HSE06 hybrid DFT run on Al2O3 on InGa3Zn2O8 (both amorphous), Ga atom (bonded to 4 O at 1.85 to 1.92 Å and 1 H at 1.95 Å; bonded to the added H; 1.0 Å into the amorphous InGa3Zn2O8 from the interface) at an O vacancy with added 2 H (charge +2; 0.1 Å into the amorphous Al2O3 from the interface) in a stack (remark: one small model of the interface; includes a wider rearrangement of the stack) finished: IAO atomic charge of gallium in the electronic ground state = 1.05 e